[LAK on r²SCAN geometries] Si-doped GaP (F-43m, 3.9×10²⁰ cm⁻³, 1.56% of P sites substituted), periodic neutral impurities, r2SCAN lattice of the undoped host, spin-orbit coupling neglected (remark: not checked against measurements): number of free holes per dopant atom = 1